When an O atom (bonded to 2 Si at 1.63 to 1.65 Å with an angle of 168°; 2.9 Å from the defect's centre; 1.3 Å into the amorphous SiO2 from the interface) at a regular Si-Si bond with added N (charge 0; spin moment 1 μB; 1.2 Å into the Si from the interface) in a stack of SiO2/Si(001) system with nitrogen incorporation is calculated with PBEsol ΔSCF on HSE06 geometries (remark: atoms' shifts narrowly missed their lab check; one small model of the interface), the initial-state contribution to the O 1s core-level shift relative to the mean line position inside defect-free amorphous SiO2 is 0.18 eV and the final-state contribution to the O 1s core-level shift relative to the mean line inside defect-free amorphous SiO2 is -0.65 eV.
We ran harmonic transition-state theory on rev-vdW-DF2 on Ti(CH3)2* → Ti(CH2)(CH3)* + H* on the Si/Ti-terminated C54-TiSi2(131) surface (lattice parameters a < b < c) (remark: this method missed its lab check on barriers; the barrier may be too low, as DFT didn't follow the whole path) and found that its log10(k_1/s⁻¹), forward step, T = 200 °C is 3.4, its log10(k_1/s⁻¹), forward step, T = 300 °C is 5.1, its log10(k_1/s⁻¹), forward step, T = 400 °C is 6.2 and its log10 of the reverse rate constant in s⁻¹ at 300 °C, per site at unit coverages is 8.8.
When an adlayer of atomic Br on Al-terminated D023-ZrAl3(110) (1.47 nm² cell) is calculated with r²SCAN+rVV10//rev-vdW-DF2 (remark: not checked against measurements), the average formation energy per adsorbate with respect to Br2 gas, 9.5 adsorbates/nm² is -1.90 eV and the average formation energy per adsorbate with respect to Br2 gas, 10.2 adsorbates/nm² is -1.84 eV.
When a freestanding (111)-oriented Hf0.5Zr0.5O2 thin film 6 cation layers thick, cut from the ferroelectric orthorhombic Pca2_1 phase (polar axis c, Hf and Zr in alternate planes, with 1 × (OH⁻ added on the positive face and H⁺ added on the negative face), doped with 2 Gd for Hf and 1 O vacancy per 45 Å² cell, dopants in the outermost cation layer at the polarization's positive face) is calculated with one-shot HSE06 on r²SCAN+rVV10 orbitals and geometries (remark: not checked against measurements; includes a lasting rearrangement of the host), the dissolution energy of bixbyite Gd2O3 with displaced host cations forming monoclinic HfO2 is -0.970 eV per Gd.
We ran r²SCAN on the (101) facet of zirconium disilicide (ZrSi2) (space group Cmcm) (C49 structure, axes c < a < b, 13.0 Å slab, relaxed in the 1×1 cell, a cut that shares one atomic plane's atoms between the two sides, with Si outermost on one side and Zr and Si on the other, on the side cut with Si outermost, for the Si atom 0.26 Å below the outermost atom) (remark: may depend on the slab's thickness) and found that its out-of-plane displacement Δz from the bulk site (positive outward) is 0.10 Å, its lateral displacement relative to the bulk-terminated position is 0.12 Å, its partial charge from Bader analysis is -0.88 e and its nearest-neighbor Si-Si distance is 2.34 Å.
We ran TASK on r²SCAN geometries on cubic SiC (3C, F-43m) with 3.12% of the silicon atoms replaced by indium (1.5×10²¹ cm⁻³) (periodically doped with neutral impurities, r2SCAN cell parameters from before doping, excluding SOC) (remark: not checked against measurements; its carriers are neither clearly free nor bound) and found that its mag. moment on the atoms bonded to In is 0.20 μ_B.
We ran PBEsol at r²SCAN's lattice on Zr on La's site next to interstitial H in hexagonal La2O3 (space group P-3m1) (charge 0, C1 but nearly Cs symmetry, local vibrational mode: the 3rd highest of 5) (remark: the structure may be metastable in r2SCAN) and found that its ω_harm (70-site cell, 1 k-point) is 781 cm⁻¹.
When a K substitutional on Sc (K_Sc) in AlSc (space group Pm-3m) is calculated with PBEsol on r²SCAN geometries (remark: not checked against measurements; may not be converged with the cell's size), the K impurity formation energy, referenced to bulk K and bulk Sc is 3.01 eV.
We ran r²SCAN + one-dimensional multiphonon theory with HSE06 coupling on a F–vacancy defect pair (F_i–Va_In) in cubic diindium trioxide (In site in a shell of 6 O, mean radius 2.19 Å, charge states 0 and -1 with net moments of 2 μB and 1 μB respectively) (remark: the same atoms are lower as another defect; one charge is never the lowest (negative U); other routes probably dominate; such values missed their lab check badly, and real capture can be far faster) and found that its direct multiphonon-emission cross section for conduction-band electron capture at 300 K, q = 0 is 8.9e-20 cm².
We ran r²SCAN on a vacancy–vacancy defect pair (Va_Zr–Va_O) in hafnium zirconate (HfZrO4) (space group Pc) (at an O site coordinated by 1 Hf and 2 Zr (mean distance 2.11 Å), magnetic moment 0 μB in charge state -2 and 1 μB in charge state -3) (remark: the host also self-traps holes; from an extrapolated curve; such barriers missed their lab check, and real ones can be far lower) and found that its Marcus barrier height for hole trapping at the defect with charge -3 is 2.37 eV.
We ran rev-vdW-DF2 on a substitutional Nb impurity at a lattice site 4.1 Å beneath the (111) surface of Cu and found that its z(Nb) − z(top atoms of clean surface) is -4.06 Å, its off-site relaxation distance of niobium is 0.09 Å, its d_min(Nb–Cu) is 2.58 Å, its partial charge on Nb from Bader analysis is 0.96 e and its max. host atom displacement is 0.14 Å.
When W migration by the vacancy mechanism in OsAl (space group Pm-3m) (starting from W on Os's site and a vacancy of Os, whose lowest pair has W moved to Al's site, rich limits set by the pure elements or spontaneous vacancies, ignoring other compounds) is calculated with r²SCAN (remark: this method missed its lab check; may not be converged with the cell's size; an upper bound; diffusion in real samples may be far faster), the activation energy for diffusion including vacancy formation in the osmium-rich limit is 3.95 eV and the activation energy for diffusion including vacancy formation in the aluminum-rich limit is 3.06 eV.
When a Zn atom (bonded to 5 O; 3.77 Å from the defect) at interstitial H (charge -1; as H on metal; nearest metals Zn at 1.6 Å, Zn at 1.7 Å, Zn at 2.0 Å, Zn at 2.7 Å and Zn at 3.4 Å) in amorphous Ga-Zn mixed oxide with a molar Ga-to-Zn ratio of 1:2 is calculated with r²SCAN (remark: not checked against measurements; a learned potential made the glass; usually not the lowest form at this charge; without the cell's charged background, about 0.2 eV higher per unit of positive charge; with the core hole its sign may differ), the initial-state Zn 1s binding energy relative to the average for zinc in the defect-free film is -0.72 eV and the defect-induced initial-state shift in the Zn 1s binding energy of the same atom is -0.15 eV.
We ran TASK on defect complex of an oxygen vacancy and an added hydrogen atom near the a-ZrO2/a-SiO2 heterointerface (1.2 Å into the a-ZrO2 from interface 1) (remark: one site in one model; the passivant doesn't stay bonded at the defect; includes a wider rearrangement of the stack; an unsure charge correction; its depth differs with its charge; the same calculation in HSE06 missed its lab check) and found that its trap energy E_T − E_V for the +3/+1 transition, with respect to the a-ZrO2 valence band is 3.18 eV.
We ran ωB97M-V/C-PCM//B3LYP-D4 with no outer waters and a literature proton hydration energy on the dissociation equilibrium [Co(C2HO4)(H2O)5]²⁺ ⇄ H⁺ + [Co(C2O4)(H2O)4]⁺ + H2O in aqueous medium (ligand, in any protonation state: oxalate) (remark: the same calculation in ωB97M-V/SMD missed its lab check) and found that its pKa (25 °C) is -16.4.
We ran RPBE//r²SCAN+rVV10 on the etch step (*O)3Si(OH) + HF(g) + NH3(g) → (*O)3SiF + H2O(g) + NH3(g) (HF replacing OH, with NH3 as the proton's relay) on α-quartz SiO2(10-10) with 7.6 vicinal silanols per 100 Å² (A_cell = 1.31 nm²) (remark: r2SCAN+rVV10 missed its lab check on barriers; a higher saddle may lie on the way; the saddle covers only a later part of the step) and found that its saddle-point energy relative to the separated-reactant asymptote is 0.57 eV.
When a C atom (bonded to 4 C; C-C 1.52 to 1.54 Å) of intact adsorbed 2,2,6,6-tetramethyl-3,5-heptanedione (enol) on bare Ru(0001) surface (adsorbate coverage of 0.63 per nm²) is calculated with r²SCAN+rVV10, the z coordinate relative to the highest non-hydrogen atom of the slab without adsorbate is 3.1 Å.
When an O atom (bonded to 2 In and 1 Ga; 2.91 Å from the defect) at interstitial H (charge +1; as a hydroxyl; nearest metals In at 2.6 Å, In at 2.6 Å, In at 3.0 Å, In at 3.4 Å and In at 3.4 Å) in amorphous In-Ga mixed oxide with a molar In-to-Ga ratio of 1:1 is calculated with HSE06 on r²SCAN geometries (remark: such values missed their lab check; a learned potential made the glass), the nuclear quadrupole coupling constant C_Q of ¹⁷O is 4.43 MHz.
We ran r²SCAN on an In atom (bonded to 5 O; to 6 O without the defect; 3.89 Å from the defect) at an O vacancy with one H 2.8 Å away (charge -1; as H on metal; the missing O was bonded to 4 In; the metals nearest to the vacant site are In at 1.7 Å, In at 2.0 Å, In at 2.2 Å, In at 2.4 Å and Ga at 3.4 Å) in non-crystalline In–Ga–Zn oxide with [In]:[Ga]:[Zn] = 3:2:1 (remark: not checked against measurements; a learned potential made the glass; it may ionize in a larger cell; metals trap two of the electrons, and in HSE06 such forms are almost never as stable as charge +1; without the cell's charged background, about 0.2 eV higher per unit of positive charge; with the core hole its sign may differ) and found that its initial-state In 1s binding energy relative to the average for indium in the defect-free film is -0.19 eV and its defect-induced initial-state shift in the In 1s binding energy of the same atom is 0.01 eV.
We ran ωB97M-V//ωB97X-D3(BJ) on the gas-phase protolysis SiBr2I2 + HI → SiBrI3 + HBr (remark: this method missed its lab check on activation energies) and found that its ΔH‡(298 K) relative to separated reactants on the singlet surface is 175.9 kJ mol⁻¹.
When an O atom (neighbours Ga at 1.88 Å (which has 4 O), In at 2.20 Å (5 O), In at 2.22 Å (6 O), In at 2.32 Å (6 O)) in non-crystalline In–Ga–Zn oxide with [In]:[Ga]:[Zn] = 4:1:1 (pristine, quenched model 7, 1 eV broadening, energies calibrated against the measured ZnO peak) is calculated with r²SCAN with a full core hole (remark: such values missed their lab check; a learned potential made the glass), the O K-edge XANES onset energy at σ = 0.25 Mb is 532.41 eV, the spectral centroid E_c of the oxygen K-edge absorption in the range 528 to 548 eV is 538.21 eV, the O K-edge XAS peak position (1st of 3 peaks) is 534.0 eV, the O K-edge photoabsorption peak location (no. 2 of 3) is 536.1 eV and the O K-edge XANES peak position (peak 3 of 3) is 540.5 eV.
We ran optB86b-vdW on a parallel bilayer of GaSe in AbbA BccB stacking (under a vertical pressure of 1 GPa, sites lettered from the bottom, anions in capitals) (remark: not checked against measurements) and found that its VBM relative to the vacuum level above is -5.575 eV and its CBM energy referenced to the top-surface vacuum level is -4.198 eV.
When a F–Ca defect pair (F_N–Ca_Ga) in wurtzite gallium mononitride (charge 0, spin 1/2, about C1 symmetry, nucleus: Ga with 4 N at 1.93 to 1.95 Å, 3.12 Å from the atom with the most spin) is calculated with PBEsol on HSE06 geometries (remark: this charge is never the stable one; the isotropic part lacks core polarization), the Fermi contact term for ⁶⁹Ga is 109 MHz and the ⁶⁹Ga anisotropic hyperfine parameter b (A∥ = a + 2b) is 3.82 MHz.
When gaseous SnCl2(OH) (name: dichloro(hydroxo)tin) is calculated with binary-encounter-Bethe (BEB) theory on G0W0 levels//ωB97X-D3(BJ) (remark: not checked against measurements), the total electron ionization cross section at 70 eV is 12.4 Å², the total electron ionization cross section at 100 eV is 11.9 Å², the total electron ionization cross section at 200 eV is 9.29 Å², the total electron ionization cross section at 500 eV is 5.35 Å² and the total electron ionization cross section at 1000 eV is 3.21 Å².
When an O atom (bonded to 3 In and 1 Ga; to 2 In and 1 Ga without the defect; 3.14 Å from the defect) at interstitial H (charge -1; as a hydroxyl; nearest metals Ga at 2.5 Å, Ga at 2.5 Å, Ga at 2.5 Å, Ga at 2.6 Å and In at 2.8 Å) in amorphous In-Ga mixed oxide with a molar In-to-Ga ratio of 1:2 is calculated with HSE06 on r²SCAN geometries (remark: such values missed their lab check; a learned potential made the glass; metals trap two of the electrons, and in HSE06 such forms are almost never as stable as charge +1; includes a lasting rearrangement of the glass), the nuclear quadrupole coupling constant C_Q of ¹⁷O is -1.22 MHz.
When a 5-atom In cluster on bare Ge(100), with buckled dimers (p(2×2)) (lowest form found, unreacted with the surface) is calculated with GGA-PBEsol (remark: the same calculation in r2SCAN+rVV10 missed its lab check; a cluster changed between flat and heaped in this method; the flat form isn't level), the per-atom dissociation energy of the supported cluster into isolated adatoms is 0.28 eV, the E_b = (E_slab + n E_atom − E_cluster/slab)/n is 2.87 eV and the reaction energy for dissociation into adsorbed fragments of 3 and 2 atoms is 0.25 eV.
When an O atom (neighbours Ga at 1.89 Å (which has 4 O), Ga at 1.91 Å (5 O), Ga at 1.98 Å (5 O), Zn at 2.12 Å (4 O); 3.74 Å from the defect) at an O vacancy (charge +2; the missing O was bonded to 2 Ga and 1 Zn; nearest metals Zn at 2.2 Å, Ga at 2.9 Å, Ga at 3.4 Å, Ga at 3.4 Å and Zn at 3.4 Å) in amorphous Ga-Zn oxide (Ga:Zn = 2:1) is calculated with HSE06 ΔSCF on r²SCAN geometries (remark: not checked against measurements; a learned potential made the glass; includes a lasting rearrangement of the glass; without the cell's charged background, about 0.2 eV higher per unit of positive charge), the O 1s core-level binding energy shift relative to the O average in the defect-free film is -0.01 eV.
When an O atom (bonded to 1 In and 3 Zn; 3.51 Å from the defect) at an O vacancy holding two H (charge +2; as one H on metal and a hydroxyl; the missing O was bonded to 2 In and 2 Zn; nearest metals Zn at 1.9 Å, Zn at 1.9 Å, In at 2.6 Å, In at 2.9 Å and Zn at 3.3 Å) in amorphous In-Zn mixed oxide with a molar In-to-Zn ratio of 1:5 is calculated with HSE06 on r²SCAN geometries (remark: such values missed their lab check; a learned potential made the glass; the sign means little, as η is near 1), the nuclear quadrupole coupling constant C_Q of ¹⁷O is -2.49 MHz.
We ran binary-encounter-Bethe (BEB) theory on G0W0 levels//ωB97X-D3(BJ) on gaseous SiCl(NH2) (name: amidochlorosilicon) (remark: not checked against measurements) and found that its total electron ionization cross section at 70 eV is 9.72 Å², its total electron ionization cross section at 100 eV is 9.20 Å², its total electron ionization cross section at 200 eV is 7.02 Å², its total electron ionization cross section at 500 eV is 3.99 Å² and its total electron ionization cross section at 1000 eV is 2.39 Å².
When Pb on Cd's site in wurtzite CdSe (space group P63mc) is calculated with DD-RSH-CAM (remark: a further charge may be stable), the maximum stable charge state is 2 e and the lowest stable charge state q is 0.00 e.
We ran optB88-vdW//rev-vdW-DF2 on the surface reaction CH3OH* → CH2OH* + H* over Rh(111) at a Me-amd coverage of 2.5 per nm² (1.57 nm² cell, Me-amd: N,N'-dimethylacetamidinate) (remark: the same calculation in rev-vdW-DF2 missed its lab check on clean surfaces' barriers; any barrier to entering the layer is left out) and found that its energy of the activated complex relative to the reactant in the gas phase is 0.09 eV.
When Sc on Al's site in rhombohedral LaAlO3 (space group R-3c) (net spin 1 μB at charge +1 and 0 μB at charge 0) is calculated with HISS (remark: such values missed their lab check), the E_em^vert (e⁻ capture, initial q = +1) is 4.25 eV and the Franck-Condon photoionization energy for hole release from charge +1 is 1.91 eV.